| compound | space group | theory | result |
|---|---|---|---|
| TiRhPd | #194 | r2SCAN | mean interband ε″ (800–2500 nm) 24 |
| Ba3Pd4Sb4 | #12 | r2SCAN+rVV10 | density of states at the Fermi level 0.45 per eV per atom |
| ScFeCoB2 | #119 | r2SCAN | Sc 3d partial density of states at the Fermi level per eV per Sc atom 0.41; Fe 3d partial density of states at the Fermi level per eV per Fe atom 0.43; Co 3d partial density of states at the Fermi level per eV per Co atom 0.56; B 2p partial density of states at the Fermi level per eV per B atom 0.19 |
| Cs2ThI4Br2 | #12 | r2SCAN+rVV10 | electron effective mass for density of states calculations 5.4 m_0; effective density of states at the conduction band edge at 300 K 3.1e+20 per cm³; ΔE to next CB 0.00 eV; effective mass of a hole (m*_h) 2.4 m_0; hole DOS mass m_dh 5.4 m_0; valence band effective density of states N_v at 300 K 3.1e+20 per cm³ |
| Ge(BF4)2 | #12 | r2SCAN+rVV10 shifted to the HSE06 gap | long-wavelength refractive index 1.54; ion-clamped dielectric constant 2.38; real part of the complex refractive index at 589 nm 1.56; long-wavelength birefringence 0.048; birefringence value (Δn) at λ = 589 nm 0.048; Abbe number V_d 52 |
| La2Pt4Al3Ge | P-4m2 | r2SCAN | unscreened Drude plasma frequency ħω_p 4.32 eV; lowest unscreened intraband plasma energy over electric-field directions 2.49 eV; lowest volume plasmon energy E_p 13.68 eV; quasi-static Q_LSPR (−ε_1/ε_2) at 633 nm 0.43; solar-weighted absorptance of an optically thick sample 39 %; light transmittance τ_v of a 10 nm layer 34 % |
| CsNaYCl5 | #15 | r2SCAN+rVV10 | Cs-site V_zz -6.00 ×10²¹ V/m²; EFG asymmetry (Cs) 0.82; absolute value of eQV_zz/h at the cesium nucleus 0.497 MHz; highest NQR transition frequency for Cs 0.099 MHz; Na-site V_zz 0.80 ×10²¹ V/m²; EFG asymmetry (Na) 0.45 |
| MgMnSiO4 | #62 | r2SCAN+U | C11 174 GPa; C12 89.7 GPa; C13 74.5 GPa; C22 228 GPa; C23 83.7 GPa; C33 284 GPa |